DFT results

At the PET-OMAD-S (machine-learned potential) level, CuBSSe (Cc) shows a lowest q = 0 optical phonon frequency ν_opt (minus sign if imaginary) of 86.01 cm⁻¹.

According to DFT-r2SCAN, a N substitutional on O (N_O) in La5Si3O (P6_3/mcm) (1/4 substitution) has a ΔE_sub of 3.03 eV.

According to DFT-PBEsol, cesium bromodichloride (CsBrCl2) (P6_3/mmc) (remark: doubtful) has a hole conductivity effective mass (directional harmonic mean) of 2.128 m₀.

According to PET-OMat-S (machine-learned potential), TaFeB4 (P6/mmm) has a compression modulus of 268 GPa.

At the WC level, the (010) surface of HfTa2C2 (Immm) (8.6 Å film) shows a D(E) averaged from about 0.2 eV below to about 0.2 eV above EF of 0.382 states/eV per atom.

At the DFT-r2SCAN level, a Si substitutional on As (Si_As) in Y5As3 (P-31m) (1/18 substitution) shows a ΔE_sub of 1.20 eV.

According to DFT-HSE06, a slab model of the (110) surface of PdNi4 (thickness ≈ 8 Å, indexed as {210} in the underlying cubic cell, Fe substituted for the outermost Ni) has a computed bandgap energy of 0.00 eV.

At the PBEsol+SOC level, UPt5 (F-43m) shows a D(E) averaged from about 0.4 eV below to about 0.4 eV above EF of 1.231 states/eV per atom, a maximum site-projected spin moment of 0.360 Bohr magnetons and a maximum absolute m_orb over all atomic sites of 0.514 Bohr magnetons.

At the HISS level, a (110) slab of Y3AgZn2 (P4/mmm) (d_slab = 10.0 Å) shows a work function Φ of 3.50 eV.

At the DFT-r2SCAN level, a (001) slab of VMo2 (C2/m) (d_slab = 4.4 Å) shows an average nearest-neighbor distance ⟨dNN⟩ of 2.494 Å, a height difference between the highest and lowest nuclei in the film of 2.030 Å and a separation of the closest pair of atoms of 2.494 Å.

At the MS-B86bl level, Ga2TeSe4 (I4/m) shows an average volume per atom of 28.5 Å³ per atom.

At the DFT-r2SCAN level, neutral antisite Ti on the Sb sublattice (Ti_Sb) in Ti4N2PSb (P-6m2) (32-atom host supercell) shows a mean radial displacement of the defect's first coordination shell (positive outward) of 0.008 Å and a largest host-atom relaxation distance of 0.058 Å.